Calculated properties

At the r2SCAN+rVV10 level, an SnS-type monolayer of GeS (at +1% biaxial strain, relaxed from a polar start) (remark: not checked against measurements) shows a lattice constant along the armchair axis of 4.642 Å, a lattice constant along the zigzag axis of 3.570 Å, a thickness between its outer atomic planes of 2.59 Å, a polar displacement of the metals along the armchair axis of 0.716 Å, an in-plane 2D polarization of 542 pC/m and an effective charge of a metal atom over its polar displacement of 3.9 e.
According to GGA-PBEsol, 1L-SnS (SnS-type) (polar initial guess, then relaxed) (remark: not checked against measurements) has a lattice constant along the armchair axis of 4.088 Å, a lattice constant along the zigzag axis of 4.045 Å, a thickness between its outer atomic planes of 2.83 Å, a polar displacement of the metals along the armchair axis of 0.146 Å, an in-plane 2D polarization of 138 pC/m and an effective charge of a metal atom over its polar displacement of 4.9 e.
At the GGA-PBEsol level, the SnS-type SnSe monolayer (strained by -2% along zigzag and clamped along armchair, atoms relaxed from a polar structure) (remark: not checked against measurements; it has no polar well) shows a lattice constant along the armchair axis of 4.236 Å, a lattice constant along the zigzag axis of 4.152 Å, a thickness between its outer atomic planes of 2.72 Å, a polar displacement of the metals along the armchair axis of 0.001 Å, a 2D stress along the armchair axis (positive if tensile) of -0.68 N/m and a 2D stress along the zigzag axis (positive if tensile) of -1.11 N/m.
At the LDA level, an SnS-type monolayer of SnTe (at +1% biaxial strain, relaxed from a polar start) (remark: not checked against measurements) shows a lattice constant along the armchair axis of 4.480 Å, a lattice constant along the zigzag axis of 4.480 Å, a thickness between its outer atomic planes of 3.09 Å, a polar displacement of the metals along the armchair axis of 0.065 Å, an in-plane 2D polarization of 75 pC/m and an effective charge of a metal atom over its polar displacement of 7.2 e.
According to LDA, the SnS-type GeSe monolayer (biaxial strain ε = -4%, relaxation started from a polar configuration) (remark: not checked against measurements) has a lattice constant along the armchair axis of 3.865 Å, a lattice constant along the zigzag axis of 3.756 Å, a thickness between its outer atomic planes of 2.72 Å, a polar displacement of the metals along the armchair axis of 0.096 Å, an in-plane 2D polarization of 164 pC/m and an effective charge of a metal atom over its polar displacement of 7.8 e.